Calculated properties

* monoclinic Hf2TiPd4As4 (Pm, no. 6): r²SCAN with spin–orbit coupling (remark: The undoped crystal's own electrons and holes change the coefficient by 10 μV/K or more up to 10²⁰ per cm³ at 300 K, up to 10²¹ at 600 K and up to 10²¹ at 900 K, and the second set's often at heavier doping and lower temperature too. Those values hang on the overlap, and on giving electrons and holes the same relaxation time. r2SCAN can close a real gap. HSE06 gives these bands no gap) intrinsic carrier concentration at 300 K 1.2e+20 cm⁻³, intrinsic carrier concentration at 600 K 2.2e+20 cm⁻³, intrinsic carrier concentration at 900 K 3.9e+20 cm⁻³
* orthorhombic Ba5P2O2 (Ima2, no. 46): r²SCAN with spin–orbit coupling intrinsic carrier concentration at 900 K 2e+16 cm⁻³